First-principles data

crystal; space group; theory; energy of mixing from CuGaS2 and CuGaTe2 in the I-42d structure [meV/atom]
CuGaTeS; Cc, monoclinic; r2SCAN+rVV10+SOC; 37.52
Cu2Ga2Te3S; C2; r2SCAN+rVV10+SOC; 28.89